r2SCAN, from the Fermi surface run on Sc2Cu2P3 [R-3m] finished: mean free-carrier plasma frequency ω_pl = 3.19 eV